{"formula": "SnS", "sg": "Pnma", "xc": "r²SCAN+rVV10", "electron affinity of the monolayer [eV]": 3.26, "layer height h from lowest to highest nucleus [Å]": 2.28, "basal spacing of the crystal [Å]": 4.21, "shortest distance between atoms in adjacent layers [Å]": 3.37}
{"formula": "SnOF2", "sg": "Pca21", "xc": "r²SCAN+rVV10", "electron affinity of the monolayer [eV]": 7.40, "layer height h from lowest to highest nucleus [Å]": 5.79, "lattice strain on going from bulk to free-standing monolayer [%]": 0.0, "basal spacing of the crystal [Å]": 7.51, "shortest distance between atoms in adjacent layers [Å]": 2.70}
{"formula": "Hf(SeO3)2", "sg": "R3", "xc": "r²SCAN+rVV10", "electron affinity of the monolayer [eV]": 1.49, "layer height h from lowest to highest nucleus [Å]": 3.98, "lattice strain on going from bulk to free-standing monolayer [%]": -0.3, "basal spacing of the crystal [Å]": 6.19, "shortest distance between atoms in adjacent layers [Å]": 3.38}
{"formula": "Sc2Se3", "sg": "R-3m", "xc": "r²SCAN+rVV10", "electron affinity of the monolayer [eV]": 4.89, "layer height h from lowest to highest nucleus [Å]": 6.22, "lattice strain on going from bulk to free-standing monolayer [%]": 0.0, "basal spacing of the crystal [Å]": 9.92, "shortest distance between atoms in adjacent layers [Å]": 3.70}
{"formula": "TiSnF6", "sg": "P2/c", "xc": "r²SCAN+rVV10", "electron affinity of the monolayer [eV]": 4.16, "layer height h from lowest to highest nucleus [Å]": 3.58, "basal spacing of the crystal [Å]": 5.42, "shortest distance between atoms in adjacent layers [Å]": 2.78}
{"formula": "C10H8N4O14SYb2", "sg": "C2/c", "xc": "r²SCAN+rVV10", "electron affinity of the monolayer [eV]": 5.41, "M_tot (monolayer) [μB per formula unit]": 2, "layer height h from lowest to highest nucleus [Å]": 10.91, "basal spacing of the crystal [Å]": 9.88, "shortest distance between atoms in adjacent layers [Å]": 1.65}
{"formula": "ZnPtCl6", "sg": "C2", "xc": "r²SCAN+rVV10", "electron affinity of the monolayer [eV]": 5.32, "layer height h from lowest to highest nucleus [Å]": 2.69, "basal spacing of the crystal [Å]": 5.73, "shortest distance between atoms in adjacent layers [Å]": 3.60}
{"formula": "CaBrCl", "sg": "P21/m", "xc": "r²SCAN+rVV10", "electron affinity of the monolayer [eV]": 2.32, "layer height h from lowest to highest nucleus [Å]": 3.18, "basal spacing of the crystal [Å]": 6.03, "shortest distance between atoms in adjacent layers [Å]": 3.83}